Au3Sn2 (P-3m1) was studied in r2SCAN, where its nearest neighbours (Au–Sn) equals 2.73 Å and its nearest neighbours (Au–Au) equals 2.97 Å. Li2CrVSe4 (P2/m) was studied in r2SCAN, where its nearest neighbours (Cr–Se) equals 2.55 Å, its nearest neighbours (V–Se) equals 2.57 Å and its nearest neighbours (Li–Se) equals 2.73 Å. CsNa2PuF6 (R3) was studied in r2SCAN, where its nearest neighbours (Na–F) equals 2.25 Å, its nearest neighbours (Pu–F) equals 2.29 Å and its nearest neighbours (Cs–F) equals 2.91 Å. BaS6Sr5 (C2/m) was studied in r²SCAN+rVV10, where its nearest neighbours (Sr–S) equals 2.97 Å and its nearest neighbours (Ba–S) equals 3.11 Å.